Computed values

rSCAN predicts that monoclinic LiCuClBr (Pm, monoclinic) (1 + 1 superlattice) has a mean electron mass of 0.31 m_e.
MACE-MPA-0 (machine-learned potential) gives tetragonal TiSiGe2 (P-4m2, tetragonal) (2 + 2 superlattice) a volume of 24 Å³/atom.
HSEsol predicts that a 2D slab of gallium telluride (two layers, parallel, Te over Te) has an electron affinity of 3.8 eV.
PET-OMat-S (machine-learned potential) gives orthorhombic Cu2RhNiAl4 (Pmm2, orthorhombic) an elastic Debye temperature of 402.2 K.
PBE predicts that hexagonal Co2AgPd (P-6m2, hexagonal) (1 + 1 superlattice) has a density of states within about 0.4 eV of the Fermi level of 1.133 states/eV per atom, a spin polarisation near the Fermi level of -73.28 % and a largest spin moment on one atom of 1.862 μB.
PBEsol gives monoclinic TaTiNb2Re4 (P2/m, monoclinic) (1 + 1 superlattice) a density of states within about 0.4 eV of the Fermi level of 0.555 states/eV per atom.
optB88-vdW predicts that monoclinic SrCaN (P2/c, monoclinic) (2 + 2 superlattice) has a calculated band gap of 0.0 eV.
PBE gives tetragonal Zn2Cd2S2TeSe (P-42_1m, tetragonal) (2 + 2 superlattice) a hole mass (harmonic mean over directions) of 0.217 m_e.
PET-MAD-S 1.6 (machine-learned potential) predicts that trigonal Ta2SnSiC4 (P3m1, trigonal) (2 + 2 superlattice) has a volume of 14 Å³/atom.
PBEsol gives RbNaLi2Se4 (P-3m1) (2 + 2 superlattice) a volume of 25 Å³/atom.
PET-MAD-S 1.6 (machine-learned potential) gives K2PtSeS (Pmmn) (2 + 2 superlattice) a shear modulus (Hill average) of 20.31 GPa, a Young's modulus (Hill average) of 50.81 GPa, a Poisson's ratio (Hill average) of 0.251, a longitudinal speed of sound in a polycrystal of 3.505 km/s, a transverse speed of sound in a polycrystal of 2.021 km/s and an elastic Debye temperature of 226.4 K.
PET-MAD-S 1.6 (machine-learned potential) predicts that LiTaNCl (P-6m2) has an energy of formation of -1.0 eV/atom.
PBE gives tetragonal AlInGa2Sb4 (P-4m2, tetragonal) (1 + 1 superlattice) an energy of formation of -0.1 eV/atom.
PBE gives Cd2Mg2SeTe3 (Pmm2) an energy of formation of -0.7 eV/atom.
PBEsol predicts that orthorhombic TiMo2RuC2 (Imm2, orthorhombic) has a density of states within about 0.4 eV of the Fermi level of 0.547 states/eV per atom.
SCAN gives a sheet of InGaTe2 (two layers, turned 180°, Te over In) (remark: doubtful) an ionization energy of 5.3 eV.